crystal & symmetry & system & theory & remark & result \\
\hline
NbW$_2$CN$_2$ & P-6m2, #187 & +2.4% [0001] uniaxial strain & DFT-LDA & - & mean transverse strain -0.534 % \\
Ga5InAs6 & Pmm2 & - & revPBE+D3 & doubtful: it includes the strain energy of another functional's geometry & formation energy -0.35 eV/atom \\
Si$_5$GeN$_8$ & Pm, #6 & +2.4% uniaxial deformation along [010], cell otherwise fixed & HSE06@PBE & - & calculated band gap 5.15 eV \\
calcite-type manganous carbonate & - & ε$_{biax}$ = -1.5% in the (10-10) plane, all other strains zero & r2SCAN meta-GGA & - & magnetic moment 0.00 μB/atom \\